DFT results

| Crystal | System | Method | Remark | Result |
|---|---|---|---|---|
| Ge-Ge bond cleavage by NH3 in the germanium cluster model GeH2(GeH3)-GeH3 in water | direct reaction in 1 M etchant without forming an adduct, 3 extra explicit solvent waters | PBE0-D3(BJ)/SMD//B3LYP-D4 | this method missed its lab check; no saddle was found, so a constrained structure stands in for it; in ωB97M-V/SMD it lies below a neighboring minimum, so is no barrier from that side | G_rel of the first TS (Ge-N forming, Ge-Ge breaking) at 25 °C, referenced to the free reactants 138.2 kJ mol⁻¹ |
| the aqueous cleavage of the Ge-Ge bond of Ge(GeH3)(SiH3)(OH)-GeH3 (a cluster model of SiGe) by HF2⁻ | 3 further explicit waters, etchant at 1 mol/L, direct path with no adduct | PBE0-D3(BJ)/SMD//B3LYP-D4 | this method missed its lab check; no saddle was found, so a constrained structure stands in for it | G_rel of the first TS (Ge-F forming, Ge-Ge breaking) at 25 °C, referenced to the free reactants 128.5 kJ mol⁻¹ |
| hydrolysis of the Si–Ge bond in the SiGe cluster model SiH(GeH3)(SiH3)-GeH3 by H2O in aqueous solution | associative mechanism, in pure water, 3 extra water molecules treated explicitly | ωB97M-V/SMD//B3LYP-D4 | this method missed its lab check; in ωB97M-V/SMD it lies below a neighboring minimum, so is no barrier from that side | G_rel of the 1st TS (Si–O formation with 2-fold H transfer, 25 °C, separated reactants as reference) 114.5 kJ mol⁻¹ |
| H2O2-mediated oxidation of the SiGe model compound Ge(SiH3)F2–H at the Ge–H bond in water | explicit solvation by 3 extra waters, 1 molar etchant, oxidation in more than one elementary step | ωB97M-V/SMD//B3LYP-D4 | this method missed its lab check; in ωB97M-V/SMD it lies below a neighboring minimum, so is no barrier from that side | ΔG at 25 °C from the separated reactants to the first transition state (Ge–O bond formation with hydrogen transfer) 42.9 kJ mol⁻¹ |
| Si cluster model SiH2(OH)-SiH2F undergoing Si-Si oxidation by aqueous peroxyacetic acid | explicit solvation by 3 extra waters, 1 molar etchant, oxidation in more than one elementary step | PBE0-D3(BJ)/SMD//B3LYP-D4 | this method missed its lab check; in ωB97M-V/SMD it lies below a neighboring minimum, so is no barrier from that side | ΔG at 25 °C from the separated reactants to the first transition state (Si–O bond formation with hydrogen transfer) 19.2 kJ mol⁻¹ |
| HF-promoted Si–N hydrolysis of the silicon nitride model cluster SiF3-NHSiH3 in water | associative pathway, 3 additional explicit waters, etchant concentration 1 mol/L | r2SCAN-D4/SMD//B3LYP-D4 | this method missed its lab check; in ωB97M-V/SMD it lies below a neighboring minimum, so is no barrier from that side; the vibrations don't confirm a saddle | Gibbs free energy change at 25 °C from the separated reactants to transition state 1 (Si-O bond-forming step) 26.7 kJ mol⁻¹ |
| scission of the Si-N bond of SiF3-NHSiH3 (a Si3N4 model cluster) by HF2⁻ in aqueous solution | associative pathway, 3 additional explicit waters, etchant concentration 1 mol/L | PBE0-D3(BJ)/SMD//B3LYP-D4 | this method missed its lab check; the vibrations don't confirm a saddle | Gibbs free energy change at 25 °C from the separated reactants to transition state 1 (Si-F bond-forming step) 26.5 kJ mol⁻¹ |
| cleavage of the Ga–N bond by H2SO4 in water for the Ga(OH)2(H2O)-NHGa(OH)2(H2O) cluster model of GaN | via initial addition of the incoming ligand to the metal, 1 M etchant as a preformed complex, 3 added explicit waters | r2SCAN-D4/SMD//B3LYP-D4 | this method missed its lab check; the vibrations don't confirm a saddle; includes the metal's uptake of water; the metal may hold too few waters; forms with a further bridge, which can be much lower, were left out | ΔG at 25 °C from the separated reactants to the first transition state (Ga–O bond formation with hydrogen transfer) -34.0 kJ mol⁻¹ |
| the aqueous cleavage of the Sn-O bond of Sn(CH3)(OH)2-OSn(OH)2CH3 (a cluster model of a tin-oxo resist) by oxalic acid | 3 further explicit waters, etchant at 1 mol/L, a path on which the metal first binds the new group | ωB97M-V/SMD//B3LYP-D4 | this method missed its lab check; no saddle was found, so a constrained structure stands in for it; includes the metal's uptake of water; the metal may hold too few waters; forms with a further bridge, which can be much lower, were left out | Gibbs free energy change at 25 °C from the separated reactants to transition state 1 (Sn-O bond-forming step) 0.8 kJ mol⁻¹ |
| cleavage of the Sn–O bond by HF in water for the Sn(OH)3-OSn(OH)3 cluster model of SnO2 | no further explicit waters, etchant at 1 mol/L, a path on which the metal first binds the new group | ωB97M-V/SMD//B3LYP-D4 | this method missed its lab check; in ωB97M-V/SMD it lies below a neighboring minimum, so is no barrier from that side; includes the metal's uptake of water; the metal may hold too few waters; forms with a further bridge, which can be much lower, were left out | ΔG at 25 °C from the separated reactants to the first transition state (Sn–F bond formation with hydrogen transfer) -2.3 kJ mol⁻¹ |
| aqueous reaction in which the HO2⁻ anion oxidizes the germanium–silicon bond of the SiGe model cluster GeH(SiH3)(OH)-SiH3 | explicit solvation by 3 extra waters, 1 molar etchant, oxidation in more than one elementary step | LC-ωPBE-D3(BJ)/SMD//B3LYP-D4 | this method missed its lab check; the vibrations don't confirm a saddle | Gibbs free energy change at 25 °C from the separated reactants to transition state 1 (Si-O bond-forming step) 28.2 kJ mol⁻¹ |
| the aqueous cleavage of the Ge-Ge bond of GeH2(GeH3)-GeH3 (a cluster model of germanium) by F⁻ | 3 further explicit waters, etchant at 1 mol/L, direct path with no adduct | PBE0-D3(BJ)/SMD//B3LYP-D4 | this method missed its lab check; no saddle was found, so a constrained structure stands in for it | G_rel of the first TS (Ge-F forming, Ge-Ge breaking) at 25 °C, referenced to the free reactants 148.4 kJ mol⁻¹ |
| SiHF-Si bond cleavage on model Si(100) (edge of a Si10 cage, H caps, etchant: F⁻, solvent: water) | associative pathway, 3 additional explicit waters, etchant concentration 1 mol/L | r2SCAN-D4/SMD//B3LYP-D4 | this method missed its lab check; no saddle was found, so a constrained structure stands in for it; in ωB97M-V/SMD it lies below a neighboring minimum, so is no barrier from that side | Gibbs free energy change at 25 °C from the separated reactants to transition state 1 (Si-F bond-forming step) 32.0 kJ mol⁻¹ |
| the aqueous cleavage of the Si-O bond of Si(OH)3-OTi(OH)3 (a cluster model of a silicate of Ti) by water (helped by H3PO4) | 3 further explicit waters, etchant at 1 mol/L, associative path | LC-ωPBE-D3(BJ)/SMD//B3LYP-D4 | this method missed its lab check; in ωB97M-V/SMD it lies below a neighboring minimum, so is no barrier from that side; includes the metal's uptake of water; the metal may hold too few waters; forms with a further bridge, which can be much lower, were left out | Gibbs free energy change at 25 °C from the separated reactants to transition state 1 (Si-O bond-forming step) 57.1 kJ mol⁻¹ |
| Ge–H cleavage of Ge(GeH3)3-H by OH⁻ (germanium cluster model, aqueous) | direct reaction in 1 M etchant without forming an adduct, 3 extra explicit solvent waters | PBE0-D3(BJ)/SMD//B3LYP-D4 | this method missed its lab check; no saddle was found, so a constrained structure stands in for it | ΔG‡ of the first step (concerted Ge–O formation and Ge–H cleavage) measured from the separated reactants at 25 °C 130.8 kJ mol⁻¹ |
| Ge-Ge bond-breaking step in germanium etching by aqueous F⁻ (cluster model GeH2(OH)-GeH3) | associative pathway, 3 additional explicit waters, etchant concentration 1 mol/L | ωB97M-V/C-PCM//B3LYP-D4 | this method missed its lab check; no saddle was found, so a constrained structure stands in for it | Gibbs free energy change at 25 °C from the separated reactants to transition state 1 (Ge-F bond-forming step) 91.4 kJ mol⁻¹ |
| wet chemical oxidation of the Si-Ge bond in SiGe (cluster model SiH2(OH)-GeH3) by aqueous H2O2 | explicit solvation by 3 extra waters, 1 molar etchant, oxidation in more than one elementary step | PBE0-D3(BJ)/SMD//B3LYP-D4 | this method missed its lab check; in ωB97M-V/SMD it lies below a neighboring minimum, so is no barrier from that side | G_rel of the 1st TS (Si–O formation with 2-fold H transfer, 25 °C, separated reactants as reference) 69.4 kJ mol⁻¹; ΔG(TS2, 2 H transfers) vs. separated reactants at 25 °C 69.8 kJ mol⁻¹ |
| cleavage of the Ge–O bond by H2O2 (O–O bond retained) in water for the GeF3-OGe(OH)3 cluster model of GeO2 | associative pathway, 3 additional explicit waters, etchant concentration 1 mol/L | ωB97M-V/SMD//B3LYP-D4 | this method missed its lab check; no saddle was found, so a constrained structure stands in for it; in ωB97M-V/SMD it lies below a neighboring minimum, so is no barrier from that side | Gibbs free energy change at 25 °C from the separated reactants to transition state 1 (Ge-O bond-forming step) 23.3 kJ mol⁻¹ |
| reaction of HF2⁻ with the SiGe oxide model cluster SiF3-OGe(OH)3 in water that breaks the Si–O bond | associative pathway, 3 additional explicit waters, etchant concentration 1 mol/L | ωB97M-V/SMD//B3LYP-D4 | this method missed its lab check; no saddle was found, so a constrained structure stands in for it | Gibbs free energy change at 25 °C from the separated reactants to transition state 1 (Si-F bond-forming step) 14.9 kJ mol⁻¹ |
| H2SO4-promoted Si–N hydrolysis of the silicon nitride model cluster Si(NH2)2F-NHSiH3 in water | reactants plus 3 explicit H2O, preformed etchant complex conc. 1 M, associative mechanism | PBE0-D3(BJ)/SMD//B3LYP-D4 | this method missed its lab check; in ωB97M-V/SMD it lies below a neighboring minimum, so is no barrier from that side | Gibbs free energy change at 25 °C from the separated reactants to transition state 1 (Si-O bond-forming step) 0.0 kJ mol⁻¹; TS4 Gibbs energy ΔG referenced to the separate reactants at 25 °C (transfer of hydrogen) -69.2 kJ mol⁻¹; Gibbs energy of the eighth transition state relative to the separated reactants (H transfer, 25 °C) -98.6 kJ/mol |
| Ge–Si bond cleavage in Ge(OH)2F-SiH3 (a cluster model of SiGe) by F⁻ in aqueous solution | associative pathway, 3 additional explicit waters, etchant concentration 1 mol/L | LC-ωPBE-D3(BJ)/SMD//B3LYP-D4 | this method missed its lab check; in ωB97M-V/SMD it lies below a neighboring minimum, so is no barrier from that side | Gibbs free energy change at 25 °C from the separated reactants to transition state 1 (Ge-F bond-forming step) 17.1 kJ mol⁻¹; Gibbs energy ΔG of transition state 3 (hydrogen transfer step) with respect to infinitely separated reactants at 25 °C 163.6 kJ mol⁻¹ |
| the aqueous cleavage of the Ge-Si bond of Ge(OSiH3)3-SiH3 (a cluster model of SiGe under its native oxide) by F⁻ | 3 further explicit waters, etchant at 1 mol/L, associative path | LC-ωPBE-D3(BJ)/SMD//B3LYP-D4 | this method missed its lab check; no saddle was found, so a constrained structure stands in for it; in ωB97M-V/SMD it lies below a neighboring minimum, so is no barrier from that side | Gibbs free energy change at 25 °C from the separated reactants to transition state 1 (Ge-F bond-forming step) 32.0 kJ mol⁻¹ |
| Si-Si bond oxidation in an aqueous medium with HO2⁻ as the oxidant (silicon represented by a Si(SiH3)3-SiH3 cluster) | explicit solvation by 3 extra waters, 1 molar etchant, oxidation in more than one elementary step | LC-ωPBE-D3(BJ)/SMD//B3LYP-D4 | this method missed its lab check | Gibbs free energy change at 25 °C from the separated reactants to transition state 1 (Si-O bond-forming step) 39.3 kJ mol⁻¹; relative Gibbs free energy of Int1 (bond unbroken, 25 °C, separated reactants = 0) 26.5 kJ mol⁻¹; Gibbs free energy of TS2 (Si–Si bond cleavage) relative to the separated reactants at 25 °C 62.3 kJ mol⁻¹; Gibbs energy of the second reaction intermediate referenced to the infinitely separated reactants (after bond scission, with no group in its place, 25 °C) 36.4 kJ mol⁻¹; Gibbs energy of the third transition state relative to the separated reactants (Si-O forms, O-O breaks and H transfer, 25 °C) 70.7 kJ/mol; ΔG_PC relative to isolated reactants (T = 25 °C) -460.4 kJ mol⁻¹ |
| aqueous Si-N acid hydrolysis of Si(NH2)3-NHSiF3 (SiN cluster model) with H3O⁺ | associative pathway, 3 additional explicit waters, etchant concentration 1 mol/L | PBE0-D3(BJ)/SMD//B3LYP-D4 | this method missed its lab check; the vibrations don't confirm a saddle | Gibbs free energy change at 25 °C from the separated reactants to transition state 1 (Si-O bond-forming step) 4.1 kJ mol⁻¹ |